Simulation summary

- CuNi4O8 (space group R-3m, rhombohedral): r2SCAN largest atomic magnetic moment 1.38 μ_B, μ_0M_s 0.09 T, abs((N_↑ − N_↓)/(N_↑ + N_↓)) at EF 84 %